Calculated properties

InGaZnO$_{4}$ quenched into the amorphous state at 270 K ps⁻¹, O atom (bonded to 1 In and 2 Ga; to 2 In and 1 Ga without the defect; 2.70 Å from the defect) at interstitial H (charge -1; as a hydroxyl; nearest metals Zn at 2.4 Å, Ga at 2.4 Å, Ga at 2.8 Å, Ga at 3.4 Å and Ga at 3.6 Å)
functional: HSE06 on r2SCAN geometries
remark: such values missed their lab check; a learned potential made the glass; metals trap two of the electrons, and in HSE06 such forms are almost never as stable as charge +1; includes a lasting rearrangement of the glass
quadrupole coupling C_Q of ¹⁷O: 5.52 MHz

amorphous In-Ga-Zn oxide (In:Ga:Zn = 5:1:3), O atom (bonded to 2 In and 2 Zn; 3.32 Å from the defect) at an O vacancy (charge +2; the missing O was bonded to 1 Ga and 2 Zn; nearest metals Zn at 2.4 Å, Ga at 2.5 Å, Zn at 2.7 Å, Zn at 3.0 Å and Zn at 3.4 Å)
functional: HSE06 on r2SCAN geometries
remark: such values missed their lab check; a learned potential made the glass; includes a lasting rearrangement of the glass
quadrupole coupling C_Q of ¹⁷O: -2.55 MHz

amorphous oxide of In and Ga in the atomic ratio 1:1, O atom (bonded to 2 In and 1 Ga; 2.69 Å from the defect) at interstitial H (charge -1; as H on metal; nearest metals Ga at 1.5 Å, In at 1.9 Å, In at 3.1 Å, Ga at 3.2 Å and Ga at 3.2 Å)
functional: DFT-r2SCAN
remark: such values missed their lab check; a learned potential made the glass; usually not the lowest form at this charge
quadrupole coupling C_Q of ¹⁷O: 5.41 MHz
field-gradient asymmetry η: 0.54

amorphous oxide of Ga and Zn in the atomic ratio 1:2, O atom (bonded to 3 Zn; to 4 Zn without the defect; 2.41 Å from the defect) at an O vacancy holding one H (charge +1; as H on metal; the missing O was bonded to 2 Ga and 1 Zn; nearest metals Ga at 1.7 Å, Zn at 2.9 Å, Ga at 3.0 Å, Zn at 3.4 Å and Zn at 3.4 Å)
functional: HSE06 on r2SCAN geometries
remark: such values missed their lab check; a learned potential made the glass
quadrupole coupling C_Q of ¹⁷O: 3.36 MHz

amorphous In-Ga oxide (In:Ga = 3:1), O atom (bonded to 3 In; 2.88 Å from the defect) at an O vacancy (charge 0; the missing O was bonded to 3 In; nearest metals In at 1.7 Å, In at 2.0 Å, In at 2.1 Å, In at 3.7 Å and In at 3.7 Å)
functional: DFT-r2SCAN
remark: such values missed their lab check; a learned potential made the glass; the structure isn't a minimum in HSE06; it may ionize in a larger cell
quadrupole coupling C_Q of ¹⁷O: 6.18 MHz
field-gradient asymmetry η: 0.14

amorphous oxide of In and Ga in the atomic ratio 1:2, O atom (bonded to 3 In and 1 Ga at 1.83 to 2.29 Å), non-defective cell, melt-quench realization 2
functional: HSE06 on r2SCAN geometries
remark: such values missed their lab check; a learned potential made the glass
quadrupole coupling C_Q of ¹⁷O: -2.47 MHz

amorphous phase of In-Ga-Zn-O with 3:1:2 cation stoichiometry, O atom (of a hydroxyl; neighbours Zn at 2.09 Å (which has 4 O), In at 2.20 Å (5 O), In at 2.33 Å (6 O); H at 0.984 Å; 0.98 Å from the defect) at interstitial H (charge -1; as a hydroxyl; nearest metals Zn at 2.3 Å, Zn at 2.5 Å, In at 2.8 Å, In at 2.8 Å and Zn at 2.9 Å)
functional: DFT-r2SCAN
remark: such values missed their lab check; a learned potential made the glass; it may ionize in a larger cell; metals trap two of the electrons, and in HSE06 such forms are almost never as stable as charge +1
quadrupole coupling C_Q of ¹⁷O: -4.96 MHz
field-gradient asymmetry η: 0.22

amorphous oxide of Ga and Zn in the atomic ratio 1:5, O atom (bonded to 1 Ga and 2 Zn; 2.84 Å from the defect) at interstitial H (charge -1; as H on metal; nearest metals Ga at 1.6 Å, Zn at 2.0 Å, Zn at 2.8 Å, Zn at 2.9 Å and Zn at 3.1 Å)
functional: DFT-r2SCAN
remark: such values missed their lab check; a learned potential made the glass; usually not the lowest form at this charge; includes a lasting rearrangement of the glass
quadrupole coupling C_Q of ¹⁷O: 3.28 MHz
field-gradient asymmetry η: 0.35